ZrNbSi in P6̄2m | DFT-r2SCAN | energy of formation -0.71 eV/atom